Simulation summary

Calculations on polar Pca2₁ Hf0.5Zr0.5O2 with cation-site Y and anion-site H fractions of 6.25% and 3.12% respectively (stress-free, single Hf15Zr15Y2O62H2 special quasirandom structure, collective polarization reversal through the nonpolar tetragonal intermediate) with r2SCAN+rVV10 yield a mean anion–cation relative displacement of 0.554 Å and an average effective charge carried by an anion during switching of -1.89 e. Calculations on the first transition state in the aqueous cleavage of the Si-O bond of Si(OH)3-OC(O)CH3 (a cluster model of deposited SiO2) by water (3 further explicit waters, in pure water, associative path; at this point: Si-O forms) with B3LYP-D4/C-PCM yield a Si–O(leaving group) distance of 1.747 Å, an imaginary-mode frequency νi (magnitude) of 127 cm⁻¹, a forming Si–O bond distance of 2.241 Å and an angle between the incoming and leaving groups at the reaction center of 177 deg. Calculations on gaseous Sb(vinyl)Cl2 (name: dichloro(vinyl)antimony) with binary-encounter-Bethe (BEB) theory on Hartree-Fock orbitals with an ωB97M-V threshold (remark: this method missed its lab check) yield a maximum total electron ionization cross section σ_max of 14.9 Å². With HSE06-D3(BJ)//r2SCAN+rVV10 with a ωB97M-V cluster correction, we obtain for the etch step (*Ge)GeH3 + H2O(g) → *GeH + GeH3(OH)(g) (H2O breaking the last Ge-Ge back bond) on Ge(111), with one H on each top Ge atom (1.25 nm² cell) (remark: not checked against measurements) an E_ads of the reactant (negative if bound) of -0.14 eV, an overall reaction energy (isolated reactants to isolated products) of 0.55 eV, a reaction energy from separated reactants to adsorbed products of 0.27 eV and a desorption energy of the gas-phase product of 0.28 eV. Calculations on gaseous BaI (name: barium monoiodide) with G0W0@ωB97X-D3(BJ)//ωB97X-D3(BJ) (remark: not checked against measurements) yield an ionisation energy of occupied level 1, counted from the highest, degenerate levels grouped of 5.1 eV, an ionisation energy of occupied level 2, counted from the highest, degenerate levels grouped of 9.0 eV, an ionisation energy of occupied level 3, counted from the highest, degenerate levels grouped of 9.4 eV and an ionisation energy of occupied level 4, counted from the highest, degenerate levels grouped of 19.4 eV. Calculations on interstitial O near the Al2O3/Si(001) interface (0.5 Å into the amorphous Al2O3 from interface 2, the lower (001) face of Si against Al2O3, bonded to 2 Si at charge 0, bonded to 3 Al at charge -2) with HISS (remark: one site in one model; shallow levels aren't counted; includes a wider rearrangement of the stack; the defect moves or rebonds away from this site; its depth differs with its charge) yield an equilibrium charge state at EF = E_VBM of Si of 0.00 e and an equilibrium charge state at EF = EC in Si of -2 e. With harmonic transition-state theory on optB88-vdW//rev-vdW-DF2, we obtain for the reaction CH3CH2I* → CH2CH2I* + H* on Ru(0001) precovered with 4.9 C2H5 per nm² (1.02 nm² cell) (remark: the same calculation in rev-vdW-DF2 missed its lab check on clean surfaces' barriers; the layer has a lower arrangement that the search missed; the barrier may be too high, as the path starts above the reactants' lowest state; the search may have missed a lower arrangement of the layer) a log₁₀ of the forward rate constant kf (s⁻¹) at 200 °C of 1.5, a log₁₀ of the forward rate constant kf (s⁻¹) at 300 °C of 3.3 and a log₁₀ of the forward rate constant kf (s⁻¹) at 400 °C of 4.6. With GGA-PBEsol, we obtain for the band of the symmetric C-H stretch of CH3 bonded to O (3 modes per cell) at the reacting site before the step O-Hf(OMe)3* + H2S → O-Hf(OMe)2(SH)* + MeOH (earlier: Hf(OMe)4 monomer binds at O-H and loses OMe as MeOH) on low-cristobalite SiO2(101) (single-silanol coverage: 4.9 nm⁻²) (A_cell = 1.6 nm²) (remark: not checked against measurements; rough, from few k-points) an infrared band strength per cell, summed over the two in-plane axes of 130 km/mol. Calculations on the H adatom on Cl-precovered, Si-terminated NbSi2(10-12) (3.9 Cl/nm²) (lateral cell area: 1.53 nm²) with rev-vdW-DF2 yield a net atoms-in-molecules (AIM) charge of the adsorbate of -0.62 e, a work function shift upon adsorption of 0.06 eV and a largest harmonic frequency of the adsorbed species of 1971 cm⁻¹. With HSE, we obtain for gallium on the arsenic site paired with gallium on the arsenic site (Ga_As–Ga_As) in ZB gallium arsenide (charge 0, spin 1, about Cs symmetry, nucleus: As with 4 Ga at 2.45 to 2.47 Å, 3.91 Å from the atom with the most spin) (remark: the ground state is unsure) an arsenic-75 quadrupolar coupling constant CQ of 19.2 MHz, an asymmetry of the EFG tensor of 0.46, an atomic spin population (Voronoi partitioning) of 0.119 electrons, a net s-electron spin within the atom's projector augmented-wave sphere of 0.004 electrons, a net p-electron spin within the atom's projector augmented-wave sphere of 0.062 electrons and an atomic d spin population ρd (PAW sphere) of 0.002 electrons. With harmonic transition-state theory on RPBE//rev-vdW-DF2, we obtain for the reaction Cu(hfac)(cod)* → Cu(hfac)* + cod* on Al-terminated θ-CuAl2(001) precovered with 1.6 CH3CH(CH2)CH3 per nm² (1.83 nm² cell, cod: 1,5-cyclooctadiene, hfac: hexafluoroacetylacetonate) (remark: the surface itself rearranges; an adsorbed state may be short-lived; it may split as it lands; the layer has a lower arrangement that the search missed; the saddle has no imaginary mode on a rigid slab; the layer rearranges into a lower form than its reference; may be too fast, as any rise to the separated fragments isn't counted; further bonds break past the saddle) a log₁₀ of the forward rate constant kf (s⁻¹) at 200 °C of 6.3, a log₁₀ of the forward rate constant kf (s⁻¹) at 300 °C of 7.6 and a log₁₀ of the forward rate constant kf (s⁻¹) at 400 °C of 8.4. Calculations on an interstitial H impurity in the subsurface of Rh(211) (stepped) (1.4 × 10¹⁴ H atoms/cm², most stable position down to a depth of 2.15 Å) with r2SCAN+rVV10 on rescaled rev-vdW-DF2 geometries (remark: the same calculation in rev-vdW-DF2 missed its lab check on pure metals; the slab may have a lower magnetic state) yield an incorporation energy of H with μ_H = ½ E(H2) (gas-phase molecule, negative if exothermic) of 0.15 eV and an energy relative to the H adatom of 0.85 eV. Calculations on the decomposition of Ni(PF3)4* to Ni(PF3)3* + PF3* on H-covered Al/Ni-terminated NiAl(110) at 11.0 H/nm² (lateral cell area: 1.64 nm²) with r2SCAN+rVV10//rev-vdW-DF2 (remark: the same calculation in rev-vdW-DF2 missed its lab check on clean surfaces' barriers) yield a transition-state energy relative to the adsorbed reactant of 1.59 eV, a TS energy vs. gas-phase reactant of 0.97 eV and a ΔETS relative to the clean surface (gas-phase reference for both) of -0.04 eV. With r2SCAN-D4/SMD//B3LYP-D4, we obtain for the aqueous cleavage of the Si-N bond of SiH(OH)2-NHSiH3 (a cluster model of silicon nitride) by HF with H3PO4 (3 further explicit waters, etchant at 1 mol/L, its parts already together, associative path) (remark: this method missed its lab check; the change with temperature is unreliable; ωB97M-V's Si-N barriers are far below those from measured etch rates) a log10 of the Eyring rate constant per bond (s⁻¹) at 80 °C and 1 M preassociated etchant of 6.6 and a log10 of the Eyring rate constant per bond (s⁻¹) at 160 °C and 1 M preassociated etchant of 5.8. With r²SCAN, we obtain for a suspended (111)-oriented film, 0.71 nm in thickness, of silver in No. 225 (3 layers of atoms, upper face decorated with ordered chlorine adatoms at an areal density of 6.9 nm⁻²) a relaxed d_1,2 (top layer = 1) of 2.333 Å and a relaxed d_2,3 (top layer = 1) of 2.365 Å. With LAK on r2SCAN geometries, we obtain for an O atom (bonded to 2 In and 2 Zn; 2.96 Å from the defect) at an O vacancy (charge 0; the missing O was bonded to 1 In and 2 Ga; nearest metals Ga at 1.6 Å, Ga at 1.8 Å, In at 2.5 Å, Ga at 3.0 Å and Zn at 3.2 Å) in amorphous mixed oxide of indium, gallium and zinc in the atomic proportions 1:3:2 (remark: such values missed their lab check; a learned potential made the glass) a ¹⁷O quadrupole coupling C_Q (eQV_zz/h) of -2.24 MHz.